DFT results

Within PBE0-D3(BJ)//ωB97X-D3(BJ), the gas-phase dissociative electron attachment e⁻ + ZnCl(hmds) → ZnCl⁻ + hmds (hmds: bis(trimethylsilyl)amido) (remark: not checked against measurements) is found to have a thermochemical onset at 0 K of 1.73 eV.
Within PBEsol ΔSCF on r²SCAN+rVV10 geometries, a C atom (in C5H13O2Si; bonded to 2 H, C and Si) of the adsorbed product of the step O-H* + Si(nPr)(OMe)3 → O-Si(nPr)(OMe)2* + MeOH on α-cristobalite SiO2(101) surface with 4.9 single silanol groups per nm² (adsorbed at a surface density of 0.61 × 10¹⁴ per cm²) (remark: its lab check passed, but had no case like this; the product may have lower forms) is found to have a C 1s binding energy (referenced to the vacuum level of the adsorbate-free surface, calibrated to one measured line) of 290.28 eV.
the isolated neutral K–Te diatomic system (spin treatment: unrestricted, state: lowest found) was studied in scalar-relativistic r²SCAN, where its net number of unpaired electrons at 0.3 Å equals 3, its net number of unpaired electrons at 0.35 Å equals 3, its net number of unpaired electrons at 0.4 Å equals 1, its net number of unpaired electrons at 0.45 Å equals 1, its net number of unpaired electrons at 0.5 Å equals 3 and its net number of unpaired electrons at 0.6 Å equals 3.
Within PBEsol on rescaled r²SCAN geometries, the bound B–vacancy pair, with the vacancy on the Al site, in CoAl intermetallic [Pm-3m] (remark: not checked against measurements; run without spin, though r2SCAN would give the crystal moments) is found to have a base-10 logarithm of the number of vacancies per host atom needed to bind half of the boron atoms at 100 °C of -62.6, a base-10 logarithm of the number of vacancies per host atom needed to bind half of the boron atoms at 400 °C of -35.3 and a base-10 logarithm of the number of vacancies per host atom needed to bind half of the boron atoms at 800 °C of -22.7.
Within r²SCAN+rVV10, wurtzite AlN with In on 8.33% of the cation sites (stress-free, one quasi-random Al44In4N48 cell) (remark: this method missed its lab check) is found to have a squared thickness-mode coupling factor k_t² of 6.2 %.
The reaction MeSO3H → O3SMe* + H* (by O-H scission; MeSO3H = methanesulfonic acid) on bare W(110) (1.13 nm² cell) was studied in r²SCAN+rVV10 (remark: not checked against measurements), where its ΔEr for forming the adsorbed products from the non-interacting reactants, with the surface annealed equals -3.18 eV.
Within r²SCAN, a Ga atom (neighbours O at 1.85, 1.88 and 1.90 Å; H at 1.53 Å; nearest metal Ga at 2.97 Å; 1.53 Å from the defect) at interstitial H (charge -1; as H on metal; nearest metals Ga at 1.5 Å, In at 3.0 Å, Ga at 3.2 Å, Ga at 3.4 Å and Ga at 3.5 Å) in amorphous InGaZnO4 with a low mass density of 4.75 g cm⁻³ (remark: not checked against measurements; a learned potential made the glass; usually not the lowest form at this charge; without the cell's charged background, about 0.2 eV higher per unit of positive charge; with the core hole its sign may differ) is found to have an initial-state gallium 1s core-electron binding energy minus its mean value in the film without defects of -0.28 eV and an initial-state contribution to the Ga 1s binding energy shift, referenced to the same atom with no defect present of -0.36 eV.
Within ωB97M-V//ωB97X-D3(BJ), the gas-phase dissociative ionization e⁻ + EtSH → CH2CH2SH + H⁺ + 2 e⁻ (parent molecule: ethanethiol) (remark: not checked against measurements) is found to have a thermochemical onset at 0 K of 17.71 eV.
Sn on Ge's site in free-standing monolayer GeSe (puckered) was studied in r²SCAN+rVV10 + spin-orbit coupling (remark: an unsure charge correction; such values missed their lab check), where its (0/2−) charge transition level above the VBM equals 2.04 eV, its (0/2−) charge transition level below the CBM equals -0.48 eV and its ε(0/-2) − E_vac equals -2.93 eV.
Within r²SCAN with HSE06 band edges, the Na interstitial (Na_i) in diamond-cubic Ge (at the chemical-potential limit giving the lowest formation energy, Δμ(Na) = -0.42 eV (elemental reference)) (remark: an unsure finite-size correction; a lower state may be missing; not checked against measurements) is found to have a formation energy at the VBM for charge state +1 of 1.09 eV and a formation energy ΔEf with the Fermi level at the center of the bandgap of 1.47 eV.
Ge–Ge bond rupture on HF2⁻ attack in aqueous medium (germanium represented by the cluster GeF3–GeH3) (extra explicit waters: 3, etchant: 1 M, mechanism: associative) was studied in r²SCAN-D4/SMD//B3LYP-D4 (remark: this method missed its lab check; B3LYP-D4 and ωB97M-V disagree, so the saddle may be misplaced; ωB97M-V's barriers for Ge and SiGe are far above those from measured etch rates), where its Δ‡G at 25 °C (greatest increase from the reactants or any preceding local minimum) equals 117.1 kJ/mol and its log10 of the Eyring rate constant per bond (s⁻¹) at 25 °C and 1 M etchant equals -7.7.
Within LDA, polar orthorhombic (Pca21) Hf0.5Zr0.5O2 with Si on 3.12% of the cation sites and uncompensated vacancies on 1.56% of the O sites (stress-free, one quasi-random Zr16Hf15SiO63 cell) (remark: not checked against measurements) is found to have an arithmetic mean of the Voigt and Reuss bulk moduli of 208 GPa and a Hill shear modulus, GH of 107 GPa.
A missing As atom (V_As) in cubic GaAs (total magnetic moment 0 μB for q = +1 and 1 μB for q = 0) was studied in DD-r²SCAN (remark: one charge is never the lowest (negative U); such barriers missed their lab check, and real ones can be far lower), where its classical electron trapping barrier from configuration-coordinate potential energy curves, defect charge +1 before capture equals 0.00 eV, its Marcus barrier for conduction-band electron capture by the +1 charge state equals 0.00 eV, its classical thermal barrier for hole capture from the 1D configuration-coordinate model, starting charge state 0 equals 0.54 eV and its activation barrier for capture of a hole at charge 0, Marcus model equals 0.11 eV.
Within ωB97X-D3(BJ), the pre-reaction complex for the gas-phase abstraction reaction TiI4 + SiCl3 → TiI3 + SiCl3I (doublet state) is found to have a S_rel (298 K, 1 bar, separated reactants as zero) of -175.3 J/(mol K), a Ti···Si separation in the additional bonding contact between the reactants of 2.78 Å, a Mayer bond order for the additional inter-reactant Ti-Si bond of 0.41, an I···Si separation in the additional bonding contact between the reactants of 3.22 Å, a Mayer bond order for the additional inter-reactant I-Si bond of 0.14 and a total Hirshfeld charge of the reactant 1 fragment of 0.09 e.
a t-ZrO2 (110) slab in vacuum (P42/nmc, 6 cation layers) (indexed using lattice constants 3.6 × 3.6 × 5.2 Å, uncoated, variable-cell relaxation in plane, as-cut area basis) was studied in r²SCAN+rVV10 (remark: not checked against measurements), where its avg. cation Bader charge, cation layer no. 1 from surface, avg. of both faces equals 2.60 e, its avg. cation Bader charge, cation layer no. 2 from surface, avg. of both faces equals 2.68 e and its avg. cation Bader charge, cation layer no. 3 from surface, avg. of both faces equals 2.68 e.
Sc-doped wurtzite GaN with Sc on 41.7% of cation sites (+2% biaxially strained (0001) film, disorder represented by a single Ga28Sc20N48 SQS, concerted polarization flip through the flat-layered hexagonal structure) was studied in HSE06 on r²SCAN+rVV10 geometries (remark: not checked against measurements), where its ferroelectric switching barrier equals 168.1 meV per formula unit.